Simulation summary

ωB97X-D3(BJ) run on gas-phase reaction HfCl4 + HBr → HfBrCl3 + HCl finished: Hf-Cl distance (reacting bond in the first reactant) = 2.31 Å, Hf-Cl Mayer bond order (reacting bond in the first reactant) = 1.17, Hirshfeld charge on the Hf in the first reactant = 0.66 e, H-Br distance (reacting bond in the second reactant) = 1.42 Å, H-Br Mayer bond order (reacting bond in the second reactant) = 0.99